DFT results

* cubic Sc$_2$O$_3$ in Ia$\bar{3}$, missing oxygen atom next to a missing oxygen atom ($\mathrm{V_{O}}$–$\mathrm{V_{O}}$), charge-state-specific ground-state geometry: r2SCAN (remark: the supercell may bias an open shell's anisotropy; not checked against measurements) min. slope of formation energy vs. (001) biaxial tensile strain across orientational variants of the defect, q = +1, E$_F$ = VBM -16 meV/%, maximum dE_f/dε over defect orientations for biaxial tensile strain in the (001) plane, q = +1, E$_F$ at the VBM -5 meV/%, dE_f/dε for uniaxial stress ∥ [110] (ε > 0 in tension, q = +1, E$_F$ = E$_{VBM}$, min. over orientations) -34 meV/%, strain coefficient of the formation energy (tension positive) for uniaxial loading along [110] with free lateral relaxation, most positive over orientations, charge +1, Fermi level at E$_V$ 30 meV/%
* amorphous ZrSiO4, reaction Si-O + H2O → Si-OH + H-O of one molecule with one Si-O bond, at one 1.62 Å bond picked for a low product, with the attacked Si bonded to 4 O, and the leaving O to 1 Si and 2 Zr at angles of 90° and 171° to the bond, in the product: r2SCAN+rVV10 (remark: a learned potential made the glass; other bonds change too; the attacked bond doesn't fully break) Si–O distance for the scissile bond (attacked to departing atom) 1.72 Å, distance between the attacked Si and the O of the molecule 1.86 Å, separation of the migrating hydrogen from the molecule-derived oxygen 3.22 Å, r(leaving O···transferred H) 1.00 Å
* sinoite (Si$_2$N$_2$O), nitrogen antisite on the oxygen site next to hydrogen in an interstitial position ($\mathrm{N_{O}}$–$\mathrm{H_{i}}$), charge -1, spin 1/2, about Cs symmetry, nucleus: Si with 4 N at 1.70 to 1.82 Å, with the most spin, mean of 2 alike: PBEsol on HSE06 geometries (remark: this charge is never the stable one; the isotropic part lacks core polarization) ²⁹Si isotropic hf coupling (A$_{xx}$ + A$_{yy}$ + A$_{zz}$)/3 -88.5 MHz, ²⁹Si anisotropic HFCC A$_{aniso}$ (A∥ = A$_{iso}$ + 2A_aniso) -17.0 MHz
* Ru in P6$_3$/mmc, nickel diffusing by the vacancy mechanism, substitutional on the Ru site, paired with V_Ru: r2SCAN (remark: not checked against measurements) 3D migration barrier 2.05 eV, highest saddle-point energy for solute jumps, relative to the most stable solute–vacancy pair 1.65 eV, vacancy–solute binding energy, positive for attraction 0.15 eV
* isolated neutral Sc–Sr atom pair, minimum-energy electronic state among those found: scalar-relativistic r2SCAN E(next) − E(lowest) for the electron configurations found at R = 2.2 Å 0.09 eV, E(next) − E(lowest) for the electron configurations found at R = 2.4 Å 0.15 eV, E(next) − E(lowest) for the electron configurations found at R = 2.6 Å 0.28 eV, E(next) − E(lowest) for the electron configurations found at R = 2.8 Å 0.47 eV, E(next) − E(lowest) for the electron configurations found at R = 3 Å 0.36 eV
* hydroxylated m-ZrO$_2$($\bar{1}$11), bridging OH coverage 4.5 nm⁻², reaction O-H* + Ru(EtCp)2 → O-Ru(EtCp)* + EtCpH (Ru(EtCp)2 = bis(ethylcyclopentadienyl)ruthenium) at a full inhibitor layer of acetylacetone (enol) (bound by Hacac + OH* → C5H7O2* + H2O; 3.0 per nm²), less one molecule per cell,, slab cell with a surface area of 1.33 nm²: HSE06-D3(BJ)//r2SCAN+rVV10 (remark: not checked against measurements; the reference layer relaxed to a lower form) ΔE, separated reactants → adsorbed products 1.18 eV, ΔE$_{rxn}$ (separated reactants → separated products) 1.19 eV
* NbSi$_2$ in P6$_2$22, off-center substitutional H at the Si site: LAK + defect scattering theory (remark: not checked against measurements; another form has nearly the same energy) direction-averaged residual resistivity per atomic percent in the dilute limit 41.7 μΩ cm per at.%
* rutile GeO2 in P42/mnm, F on O's site next to a vacancy of O, in the lowest form on its migration path: r2SCAN (remark: a rival form or path lies close; not checked against measurements) minimum eigenvalue of the elastic dipole tensor P(q = +1), electron chemical potential at the VBM (positive for a defect that expands the host) -8.2 eV, P$_2$ (principal elastic dipole components ordered P$_1$ ≤ P$_2$ ≤ P$_3$, positive = expansive), q = +1, E$_F$ = E$_{VBM}$ -0.7 eV, largest eigenvalue of the defect force-dipole tensor at charge +1, with the Fermi level at the valence band edge (positive when the defect expands the lattice) 4.6 eV
* substrate-free HfO$_2$ film 5 cation layers thick, cut parallel to the (110) plane of the tetragonal P42/nmc crystal, orientation given in the axes of a 3.6 × 3.6 × 5.2 Å cell, both faces clean, constrained to its original symmetry: r2SCAN on r2SCAN+rVV10 geometries (remark: not checked against measurements) bulk energy difference ΔE, parent phase minus monoclinic (P21/c) phase 147.5 meV per cation
* (0001)-cut slab of B4 (wurtzite, P63mc) AlN with 4 cationic layers and vacuum on both sides, 2×2 lateral supercell (A = 33 Å²), F⁻ anions added on the positive polar face and H⁺ cations on the negative one, 3 per face: one-shot HSE06 on r2SCAN+rVV10 orbitals and geometries (remark: not checked against measurements; sensitive to the arrangement of H; the k-mesh can miss a band edge) ionisation energy of the positively polarised face 9.80 eV, ionisation energy I of the surface with negative bound charge 4.94 eV, electron affinity of the positive polar surface 5.68 eV, electron affinity (EA) on the face with negative polarisation charge 0.81 eV, theoretical VBM–CBM gap (counting any surface states) 4.13 eV
* amorphous Si$_3$N$_4$ film surface with NH$_2$ and NH site densities of 4.3 and 4.3 nm⁻², respectively, reaction N-H* + WCl5 → N-WCl4* + HCl at a full inhibitor layer of acetic acid (bound by AcOH + NH2* → C2H3O2* + NH3; 4.3 per nm²), less one molecule per cell,, slab cell with a surface area of 1.16 nm²: optB88-vdW//r2SCAN+rVV10 (remark: not checked against measurements; its edge-sharing tetrahedra may be unusually reactive; one patch of a glass that a learned potential made; the slab has a lower form) ΔE$_{rxn}$ (separated reactants → separated products) -0.59 eV
* dissociation of adsorbed NHN into adsorbed N$_2$ and H on Rh(211): rev-vdW-DF2 (remark: not checked against measurements) reaction energy with each species adsorbed separately -0.58 eV
* otherwise H-covered Si(110), band of the bend of SiH bonded to Ge and two Si (2 modes per cell) at the reacting site before the step SiH4(g) → SiH3* + H* (at two bonded surface atoms (bare Ge and bare Ge)), 1.3 nm² cell: PBEsol (remark: not checked against measurements; rough, from few k-points) IR band intensity per simulation cell (sum over both field directions parallel to the surface) 510 km/mol
* hydrogen-passivated Si$_{0.5}$Ge$_{0.5}$(100)-(2×1) surface with a single H on every dimer atom, reaction Ge-H* + Si2H6 → Ge-SiH2(SiH3)* + H2, 1.22 nm² slab cell, gas phase at 10 Pa: transition-state theory on rev-vdW-DF2//r2SCAN+rVV10 (remark: this method missed its lab check on sticking probabilities; one random arrangement of the alloy) log k (base 10, k in s⁻¹) for the surface reaction from the adsorbed state at 250 °C -4.6
* 4H-SiC, hydrogen in an interstitial position next to oxygen in an interstitial position ($\mathrm{H_{i}}$–$\mathrm{O_{i}}$), 4H polytype, charge +1, on the C site with 4 Si at 1.88 to 1.90 Å, atom: O with 1 C at 1.42 Å and 2 Si at 1.75 Å, part of the defect: r2SCAN ground-state partial charge on oxygen from Bader analysis -1.50 e
* wurtzite AlN with Mg on 8.33% of the cation sites and Si on 8.33% of the cation sites, (0001) film at +1% biaxial strain, one quasi-random Al40Mg4Si4N48 cell: r2SCAN+rVV10 (Z*$_{11}$ + Z*$_{22}$)/2 of N, mean, with axis 3 along c -2.53 e, Z*$_{33}$(N), mean, with axis 3 along c -2.69 e
* HNMe2 adsorbed on α-cristobalite SiO2(101) with 4.9 single silanols per nm², non-dissociative adsorption, θ = 0.61 nm⁻²: RPBE-D3//r2SCAN+rVV10 (remark: the same calculation in r2SCAN+rVV10 missed its lab check) adsorption energy, defined as E(adsorbate/surface) − E(surface) − E(free adsorbate) -0.82 eV
* gas-phase dissociative ionization e⁻ + InMe(acac) → InMe + acac⁺ (rearranged) + 2 e⁻, acac: acetylacetonato: r2SCAN-D4//ωB97X-D3(BJ) (remark: not checked against measurements) thermodynamic threshold (T = 0 K) 10.97 eV
* amorphous In-Ga mixed oxide with a molar In-to-Ga ratio of 1:2, O vacancy (charge +1; the missing O was bonded to 4 Ga; nearest metals Ga at 1.9 Å, Ga at 2.3 Å, Ga at 2.3 Å, Ga at 2.4 Å and Ga at 3.2 Å): HSE06 on r2SCAN geometries (remark: not checked against measurements; a learned potential made the glass; this form is never the stable one in HSE06) rms EPR linewidth ΔB$_{rms}$ (whole pattern, In, Ga and H hyperfine structure) 82.6 mT, square root of the second central moment of the full EPR spectrum due to In, Ga and H hyperfine interactions without the nucleus contributing most 5.9 mT, spin PR (fraction of the ~180-atom supercell) 0.033
* electron-impact ion-pair formation from gas-phase B(SiCl$_3$)Cl$_2$ giving B(SiCl$_3$)Cl⁺ and Cl⁻: B2GP-PLYP-D3(BJ)//ωB97X-D3(BJ) (remark: not checked against measurements) thermodynamic threshold (T = 0 K) 8.74 eV
* a-Al$_2$O$_3$ with an OH site density of 7.2 sites/nm², MoO2Cl2 adsorbed on a full inhibitor layer of ethanol (bound by EtOH + OH* → C2H5O* + H2O; 5.4 per nm²), slab cell with a surface area of 1.11 nm²: rev-vdW-DF2//r2SCAN+rVV10 (remark: not checked against measurements; one patch of a glass that a learned potential made; the slab has a lower form) energy change on adsorption of the intact molecule (negative if bound) -0.65 eV
* clean Cu(111) surface, reaction Hf(NEtMe)4 → C12H31HfN4* + H* (by C-H scission; Hf(NEtMe)4 = tetrakis(ethylmethylamido)hafnium) at a full inhibitor layer of ethanol (bound by EtOH → C2H5O* + ½ H2; 4.7 per nm²), less one molecule per cell,, 1.48 nm² slab cell, gas phase at 10 Pa: transition-state theory on r2SCAN+rVV10 (remark: not checked against measurements; a product has no bond to the surface, and might desorb; with estimated vibrations) log k$_b$ (base 10, backward reaction, s⁻¹) at 250 °C 11.4
* 4H-SiC (P63mc) with N on 6.25% of the Si sites (3.0×10²¹ cm⁻³), periodic array of neutral dopants, site beside 4 C (quasi-cubic), at the undoped r2SCAN lattice, site symmetry m, no spin-orbit coupling: LAK on r2SCAN geometries (remark: not checked against measurements; another form is close in energy, and other methods may prefer it; the valence band edge is ill-defined) shift on doping of the fourth-lowest level into which the valence band edge splits (minority spin) 1.398 eV, spectral weight of the fourth-lowest level into which the valence band edge splits (minority spin) 16 %
* zincite (ZnO), lithium replacing zinc next to nitrogen replacing oxygen ($\mathrm{Li_{Zn}}$–$\mathrm{N_{O}}$), charge -1, C3v symmetry, local vibrational mode: the 3rd highest of 4, degenerate, in a phonon gap: r2SCAN fraction of the mode's kinetic energy localized on the defect's N atom 0.26, KE(O)/KE(mode) for O at 1.93 Å from defect Li (higher ratio of 2 such atoms) 0.19, fraction of the mode's kinetic energy localized on the defect's Li atom 0.08, largest single-atom fractional contribution to the mode kinetic energy among the 3 Zn neighbors 1.92 Å away from the N of the defect 0.04, squared amplitude of the normalized mass-weighted eigenvector on a Zn atom 1.92 Å from the defect N, 2nd largest of 3 such values 0.04, KE(O)/KE(mode) for O at 1.93 Å from defect Li (lower ratio of 2 such atoms) 0.04